Compound; Space group; Method; Formation energy per atom [eV per atom]
KNa2BaFeTi3Si4O18; P1; r2SCAN+U; -2.98
Zr3RhS; Cmcm; r²SCAN; -1.12
LaCo4Ga; P-6m2, #187; r²SCAN; -0.07
Ca2Ag6P5; I4/mmm, #139; r²SCAN; -0.34
Ca4PuSe5; I4/mmm, #139; r2SCAN+rVV10; -2.23
Eu2Ge; Pnma; r²SCAN; -0.69
Cs3CaSn2F9; P-3m1; r²SCAN; -2.96
AcMn2PaO8; I-4, #82; r2SCAN+U; -2.73
YPd3O6; Cmmm, #65; r²SCAN; -1.38
La2NiPd3Al2; P3m1, #156; r²SCAN; -0.79
VRuRhAl; F-43m, #216; r²SCAN; -0.71
Rb2HCl; R-3m, #166; r2SCAN+rVV10; -1.27